trigonal Ca4Co2Al4Si9 (space group P-3m1, no. 164) by DFT (r2SCAN) => formation energy -0.40 eV/atom
monoclinic In2Ge2O7 by hybrid DFT (HSE06) => calculated band gap 3.92 eV [experimental value: band gap = 4.43 eV]
WS2: monolayer WS2 with 4 O added and 1 S removed, structure a2d721 by PBEsol => energy from the start -0.82 eV
InOCl (space group Pmmn) by DFT (r2SCAN) => formation energy -1.66 eV/atom
rhombohedral K2Pd3Ge (space group R-3m, no. 166) by DFT (r2SCAN) => magnetic moment 0.00 μB/atom
GaN: the GaN(10−10) surface with 2 N and 4 H added, structure 7eecde by PBEsol => energy from the start -7.50 eV
Pd4Bi (space group I4/m) by DFT (r2SCAN) => magnetic moment 0.00 μB/atom
TlThSbO6 (space group P312) by r2SCAN+rVV10 => formation energy -2.21 eV/atom